Computed values

[r2SCAN+rVV10] SrGaSiH (space group P3m1), (01-11) surface (remark: may be polar): specific surface energy = 1.19 J/m^2